Computed values

At the DFT (PBEsol) level, Fr2CuCl5 in P4/mmm shows a density of states within about 0.2 eV of the Fermi energy of 0.531 states/eV per atom, an electron spin polarization in an energy window around E_F of 36.72 % and a maximum local spin moment of 0.225 μB.
According to BEEF-vdW, Cu3 In2 Zr2 in R-3m (on the lattice of Zr2Ir3In2) has a density of states within about 0.2 eV of the Fermi energy of 0.696 states/eV per atom.
According to DFT (PBEsol), Ag1 Ge1 P1 Se1 in R3m has a density of states within about 0.2 eV of the Fermi energy of 0.222 states/eV per atom and a mean Fermi velocity ⟨v_F⟩ of 3.761 10⁵ m/s.
According to r2SCAN+rVV10, La1 Mg1 Rh4 in F-43m has a density of states within about 0.2 eV of the Fermi energy of 0.866 states/eV per atom.
According to DFT (PBEsol), rock-salt hafnium(IV) carbide has a density of states within about 0.2 eV of the Fermi energy of 0.144 states/eV per atom.
According to DFT (r2SCAN), Co1 Ni1 O2 in R-3m (+3.6% biaxial strain in the (0001) plane) has a density of states within about 0.2 eV of the Fermi energy of 0.210 states/eV per atom, a mean Fermi velocity ⟨v_F⟩ of 4.021 10⁵ m/s, an energy relative to the unstrained structure of 25.50 meV/atom and an average in-plane normal stress (+ tensile, − compressive) of 11.37 GPa.
According to LDA (VWN), C1 La1 Mo2 Sn2 in P4/mmm has a density of states within about 0.2 eV of the Fermi energy of 0.681 states/eV per atom.
According to MS0, Sc1 Y1 Zn6 in P4/mmm has a density of states within about 0.2 eV of the Fermi energy of 0.276 states/eV per atom.
According to hybrid DFT (HSE06), C54 titanium disilicide (+0.8% biaxial strain in the (100) plane) has a density of states within about 0.2 eV of the Fermi energy of 0.291 states/eV per atom.
According to DFT (r2SCAN), Ag3 Dy1 Ga2 in P6/mmm (remark: doubtful) has a density of states within about 0.2 eV of the Fermi energy of 1.297 states/eV per atom and an electron spin polarization in an energy window around E_F of -64.30 %.
According to DFT-LDA, Ge3Te4 in R-3m (remark: doubtful) has a density of states within about 0.2 eV of the Fermi energy of 0.526 states/eV per atom.
At the DFT (PBEsol) level, As1 Rb1 Zn1 in P4/nmm (on the lattice of KZnAs) shows a density of states within about 0.2 eV of the Fermi energy of 0.058 states/eV per atom.
According to WC, B1 C1 V2 in Amm2 has a density of states within about 0.2 eV of the Fermi energy of 0.514 states/eV per atom and a mean Fermi velocity ⟨v_F⟩ of 3.964 10⁵ m/s.
At the SCAN+rVV10 level, Ge2 Mo1 Si2 V3 in Pmm2 shows a density of states within about 0.2 eV of the Fermi energy of 0.602 states/eV per atom.
According to optB88-vdW, V5Mo3 in Pmm2 (on the lattice of Ti5Mo3) has a density of states within about 0.2 eV of the Fermi energy of 1.301 states/eV per atom.
At the DFT (PBEsol) level, Al2 Ga1 N2 P1 in P3m1 (-2.25% uniaxial strain along [11-20]) shows a density of states within about 0.2 eV of the Fermi energy of 0.114 states/eV per atom, an energy relative to the unstrained structure of 3.846 meV/atom and a σ_uniaxial (tensile > 0) of -3.799 GPa.